Simulation summary

r²SCAN predicts that an O atom (bonded to 3 In; 3.31 Å from the defect) at interstitial H (charge -1; as a hydroxyl; nearest metals Zn at 2.4 Å, In at 2.5 Å, Zn at 2.6 Å, In at 2.8 Å and In at 3.1 Å) in amorphous oxide of In and Zn in the atomic ratio 2:1 (remark: not checked against measurements; a learned potential made the glass; metals trap two of the electrons, and in HSE06 such forms are almost never as stable as charge +1; includes a lasting rearrangement of the glass; without the cell's charged background, about 0.2 eV higher per unit of positive charge; with the core hole its sign may differ) has an initial-state chemical shift of the O 1s binding energy from its mean in the defect-free film of -0.15 eV and an initial-state O 1s core-level binding energy shift relative to the same atom in the defect-free structure of 0.00 eV. GGA-PBEsol predicts that the band of the Si-H stretch of SiH bonded to three Si (one mode per cell) at the reacting site after the step Si2H6(g) → Si2H5* + H* (at two neighbouring top atoms (bare Si and bare Si)) on otherwise hydrogen-terminated Si(111) surface (supercell cross-section 1.2 nm²) (remark: not checked against measurements; the product may have lower forms) has an IR band intensity per simulation cell (electric field along the surface normal) of 6.9 km/mol. r²SCAN predicts that an N dangling bond (backed by three Ga) with added OH near the interface of Si3N4 on the polar faces of GaN (depth 1.0 Å in the GaN, N-polar (000-1) face against Si3N4, interface 2) (remark: one site in one model; the site was built around H, so may be tight; a lower structure may be missing; a nearby site is lower; a lower state of another sort isn't counted; its depth differs with its charge; not checked against measurements) has a reaction energy for passivation exchanging atoms with gas-phase O2 and H2, Fermi level at mid-gap of GaN, exothermic negative of -1.27 eV and a passivation ΔE (exothermic negative) for reaction with H2O giving off 1/2 H2, Fermi level at gap center of GaN of 1.21 eV. CCSD(T)//ωB97X-D3(BJ) gives the gas-phase dissociation RhCp(C2H4) → RhCp + C2H4 (remark: not checked against measurements; some of this molecule's thresholds have a large triples correction) an energy required to break the bond at T = 0 K of 2.01 eV. PBEsol on HSE06 geometries gives the complex formed by carbon replacing oxygen and tin replacing gallium (C_O–Sn_Ga) in β-Ga2O3 (charge 0, spin 1/2, on the Ga site with 6 O at a mean 2.00 Å and the O site with 3 Ga at a mean 1.87 Å, about Cs symmetry, nucleus: O with 4 Ga at 1.89 to 2.09 Å, 2.98 Å from the atom with the most spin, mean of 2 alike) (remark: this charge is never the stable one) an isotropic part of the ¹⁷O hyperfine tensor of -4.35 MHz, a uniaxial hyperfine constant b of the oxygen-17 nucleus (A∥ = a + 2b) of -1.47 MHz, a nuclear quadrupole coupling constant of ¹⁷O of -1.61 MHz and a spin density integrated over the atom's Voronoi cell of 0.008 electrons. PBE0-D3(BJ)//ωB97X-D3(BJ) gives gas-phase Ru(p-cymene)(chd) + CH3 ⟶ Ru(cyclo[C(C(CH3)2)CHCHC(CH3)CHCH])(chd) + CH4 (chd: 1,3-cyclohexadiene, cymene: p-cymene) (remark: the same calculation in ωB97M-V missed its lab check on transition metals' reaction enthalpies) a reaction enthalpy ΔH_r (298 K) of -77.8 kJ/mol. binary-encounter-Bethe (BEB) theory on G0W0 levels//ωB97X-D3(BJ) gives gaseous GeH3(SiMe3) (name: (trimethylsilyl)germane) (remark: this method missed its lab check) a peak electron-impact total ionization cross section (TICS) of 18.2 Å². r2SCAN+rVV10 gives calcium and tin co-doped zinc blende AlN, 16.7 at.% Ca and 16.7 at.% Sn on the cation sublattice (zero stress, one Al32Ca8Sn8N48 special quasirandom structure (SQS)) (remark: not checked against measurements) a cell parameter a of 4.596 angstrom. HSE06 on r2SCAN geometries gives S-substituted 4H-SiC (P63mc, 6.25% of Si atoms replaced, dopant density 3.0×10²¹ cm⁻³) (neutral dopant in a periodic supercell, quasi-cubic site with 4 C neighbors, undoped r2SCAN lattice parameters, C_s site symmetry, without SOC) (remark: not checked against measurements) a doping shift of the fourth-lowest component of the split conduction band edge of 0.228 eV and a spectral weight of the fourth-lowest level into which the conduction band edge splits of 13 %. DD-PBE0 on HSE06 geometries predicts that B on Al's site next to a vacancy of N in wurtzite AlN (space group P63mc) (charge 0, spin 1/2, about Cs symmetry, nucleus: Al with 4 N at 1.88 to 1.91 Å, 2.87 Å from the atom with the most spin, mean of 2 alike, the lower in isotropic coupling's size of 2 such) has an aluminum-27 nuclear quadrupole coupling eQV_zz/h of 2.35 MHz and a spin density integrated over the atom's Voronoi cell of 0.014 electrons. RPBE gives N diffusion along the coincidence-site-lattice interface between Mo(110) and Ru(0001) (15:16 lattice match, 24.7° rotation, strains of 3% and 0.9% in Ru) (remark: the same calculation in r2SCAN missed its lab check; an idealized interface) a nitrogen interstitial migration energy in the [-111] direction of 1.18 eV and a nitrogen interstitial migration energy in the [1-12] direction of 1.18 eV. RPBE//rev-vdW-DF2 predicts that the reaction Ru(acac)2(CO)2* → Ru(acac)(CO)2* + acac* on Al-terminated RuAl(100) (acac: acetylacetonate) (remark: this method puts whole depositions too far uphill) has a reaction energy relative to isolated adsorbed species, without coadsorbate interactions of -1.65 eV. harmonic transition-state theory on r2SCAN+rVV10//rev-vdW-DF2 predicts that the loss of one Br atom from adsorbed Zn(C2H5)2Br to the W(110) surface, leaving Zn(C2H5)2* and Br* (remark: the same calculation in rev-vdW-DF2 missed its lab check on barriers; only an estimate, as no saddle converged; a reactant or product has no intact minimum) has a lg(k_rev/s⁻¹) at 300 °C, site-normalised, unit coverages of -10.1. ωB97X-D3(BJ) predicts that the vapor-phase oxidative addition (OA) step Mo(CO)5 + H2S → MoH(SH)(CO)5 (remark: the path may end in a higher isomer of the product) has a change in entropy from reactants to products at 298 K and 1 bar of -136.6 J/(mol K) and a ΔZPE_rxn of 4.4 kJ/mol. binary-encounter-Bethe (BEB) theory on G0W0 levels//ωB97X-D3(BJ) gives gaseous ZrF3(OH) (name: trifluoro(hydroxo)zirconium) (remark: not checked against measurements) a Maxwellian electron-impact ionization rate coefficient at T_e = 2 eV of 4.3e-17 m³/s, a Maxwellian electron-impact ionization rate coefficient at T_e = 3 eV of 6.2e-16 m³/s, a Maxwellian electron-impact ionization rate coefficient at T_e = 5 eV of 6.2e-15 m³/s and a Maxwellian electron-impact ionization rate coefficient at T_e = 10 eV of 4.4e-14 m³/s. ωB97X-D3(BJ) gives the protolysis reaction MoF6(g) + CH3C(O)OH(g) → Mo(CH3C(O)O)F5(g) + HF(g) a d(Mo–O) of the new bond in the first product of 1.81 angstrom, a MBO of the newly formed Mo–O bond in product 1 of 1.09, a Mo Hirshfeld charge (first product) of 1.11 e, a d(H–F) of the new bond in the second product of 0.93 angstrom and a MBO(H–F) for the new bond in the second product of 0.97.